SrCu2SnSb2 [P-3m1] was studied in vdW-DF-cx, where its density of states within about 0.4 eV of the Fermi energy equals 0.197 states/eV per atom.
Within r²SCAN, the point defect Ru_W× (site 3 of 3) in Ta6W5Ru [Immm] (24-atom cell) is found to have a density of states within about 0.4 eV of the Fermi energy of 0.485 states/eV per atom.
The point defect Zn_Nb in delta′-niobium nitride (1 in 18) was studied in GGA-PBEsol, where its density of states within about 0.4 eV of the Fermi energy equals 0.269 states/eV per atom.
Ti substituting for Pd in B2 PdCu [Pm-3m] (1 in 16) was studied in GGA-PBEsol, where its density of states within about 0.4 eV of the Fermi energy equals 0.567 states/eV per atom.
Ag substituting for Pd in BaSr3Pd [Pm-3m] (25% Ag) was studied in r²SCAN, where its density of states within about 0.4 eV of the Fermi energy equals 0.845 states/eV per atom.
MgNiSi [Pnma] was studied in HSE12s, where its density of states within about 0.4 eV of the Fermi energy equals 0.285 states/eV per atom.
Ni substituting for Pd in Hf2FePdCu2Al2 [Pmm2] (1 in 4) was studied in BEEF-vdW, where its density of states within about 0.4 eV of the Fermi energy equals 0.518 states/eV per atom, its M_tot per cell equals 0.000 μB and its largest local spin magnetic moment μ_spin equals 1.530 μB.
TiV2Ir [F-43m] was studied in r²SCAN+rVV10, where its density of states within about 0.4 eV of the Fermi energy equals 0.811 states/eV per atom.